Crystal, Case, Functional, Remark, "E_f + Em (lowest formation energy, long-range migration barrier), q = +2 [eV]"
oxygen vacancy in amorphous InGaZnO4 (cooling rate 3 K/ps), "number of atoms: 168, sample index: 1, Fermi level: CBM, reference: ½O2", DD-PBE0, a learned potential made the glass; not checked against measurements; the highest saddle's energy is only estimated, 4.55